Within transition-state theory on r²SCAN+rVV10, the reaction C8H10N* + H2 → PhNMe2 + H* at a full inhibitor layer of N,N-dimethylaniline (bound by PhNMe2 → C8H10N* + ½ H2; 2.0 per nm²) on bare (110) face of tungsten (1.48 nm² cell, gas at 10 Pa) (remark: this method missed its lab check on layers' densities and losses; other bonds change too) is found to have a base-10 logarithm of the reverse rate coefficient in s⁻¹ at 250 °C of -2.2, an Ea,des of the gaseous product at 250 °C (Arrhenius) of 3.58 eV, a log10(ν_des / s⁻¹) of the gaseous product at 250 °C of 20.9 and a log10(k_des/s⁻¹) of the gaseous product at 250 °C of -13.5.

The reaction Ru(CO)3(tmm·H)* + H2 → RuH(CO)3(tmm·H)* + H* (with that H on an atom that held the fragment) on TiN(111), with a full layer of O in the places of the next N, and H on one O in three, carrying the product of O-H* + Ru(tmm)(CO)3 → O-Ru(CO)3(tmm·H)* (0.93 nm² cell) was studied in r²SCAN+rVV10 (remark: not checked against measurements; from a constrained structure, not a true saddle; the precursor's own reaction is doubtful; the reference surface relaxed to a lower form), where its activation energy Ea referenced to the adsorbed state equals 0.61 eV and its saddle-point energy relative to the isolated reactants equals 0.51 eV.